* monoclinic Mg$_8$TiSi$_3$O$_{16}$ in Pm: r2SCAN (remark: doubtful) average electron effective mass 8.17 mₑ